Crystal, System, Functional, Remark, Result
bare TiN(100), "Mo(C6H6)2 adsorbed on a full inhibitor layer of acetylacetone (enol) (bound by Hacac → C5H7O2* + ½ H2; 3.4 per nm²), 1.78 nm² cell, gas at 10 Pa", transition-state theory on r2SCAN+rVV10, not checked against measurements; a structure isn't fully relaxed; its electronic state is in doubt; with estimated vibrations, "log10 θ_mol,eq (fractional, non-reactive) at 250 °C -7.6"
organosilicate glass (SiCOH) with CH2 as a quarter of its bridges (modelled as Si32C16O48H32), "reaction Si-O + HCl → Si-Cl + H-O of one molecule with one Si-O bond, at one 1.63 Å bond picked for a low transition state, with the attacked Si bonded to 3 O and 1 C, and the leaving O to 2 Si at an angle of 130° to the bond", PBE0-D3(BJ) on r2SCAN+rVV10 geometries, the glass is a bond-switching model, "theoretical zone-center band gap of the bare supercell before adding the molecule 7.01 eV; theoretical Γ-point electronic gap of the cell in the initial state (molecule in place, not yet reacted) 7.07 eV"
gaseous CH, name: methylidyne, ωB97M-V without VV10//ωB97X-D3(BJ), not checked against measurements, orientationally averaged static electronic polarizability 2.22 Å^3
Al(CH3)2ClF* + RuF4* -> Ru(CH3)F4* + Al(CH3)ClF* on Al-terminated RuAl (100), -, harmonic transition-state theory on rev-vdW-DF2, "this method missed its lab check on barriers; the barrier may be too low, as DFT didn't follow the whole path", "log10 of the forward rate coefficient in s⁻¹ per surface site at 200 °C, for unit coverages of the reactants 1.0; log10 of the forward rate coefficient in s⁻¹ per surface site at 300 °C, for unit coverages of the reactants 2.7; log10 of the forward rate coefficient in s⁻¹ per surface site at 400 °C, for unit coverages of the reactants 4.0; log10 of the site-normalized backward rate constant in s⁻¹ at unit coverages, 300 °C 5.3"
non-polar orthorhombic (Pbcn) HfO2, "clamped to the polar phase's (011) plane at +3% biaxial strain, in its own lowest orientation", r2SCAN+rVV10, -, Bader charge of Hf (average) 2.74 e; Bader charge of O (average) -1.37 e
β-Si3N4(0001) with 6.0 OH/nm² and 6.0 NH/nm², "reaction O-H* + Hf(NMe2)4 → O-Hf(NMe2)3* + HNMe2 (Hf(NMe2)4 = tetrakis(dimethylamido)hafnium) at a full inhibitor layer of bis(dimethylamino)dimethylsilane (bound by SiMe2(NMe2)2 + H* → SiC4H12N* + C2H7N; 2.0 per nm²), less one molecule per cell,, simulation cell cross-section 1.50 nm²", r2SCAN+rVV10, not checked against measurements; the separated products may be too high; the slab has a lower form, reaction energy from the separated reactants to the separated products -1.66 eV
"SiO2 (amorphous, low density)", "one HF molecule, saddle point at a single cell's diffusion bottleneck, in an Si11O11 ring, centered 2.77 Å from the closest atom of the guest-free glass, closest contact d(H–O) = 1.93 Å", r2SCAN+rVV10, "the glass is a bond-switching model; one of the path's saddles is unconfirmed, so the barrier may be too low; a lower path may be missing", "ω_harm of the guest (highest mode, fixed host) 3880 cm-1; 2nd highest harmonic normal-mode frequency of the gas species with the glass network fixed 540 cm-1; guest harm. vib. freq. (3rd highest, glass fixed) 350 cm-1; 4th highest harmonic frequency of the guest (host atoms fixed) 110 cm-1; 5th highest harmonic frequency of the guest (host atoms fixed) 90 cm-1"
"a-InGaZnO4 (low density, 5.53 g/cc)", "O atom (bonded to 1 Ga and 2 Zn at 1.81 to 1.95 Å), pristine structure from quench run 3", HSE06 on r2SCAN geometries, such values missed their lab check; a learned potential made the glass, ¹⁷O C_Q 5.21 MHz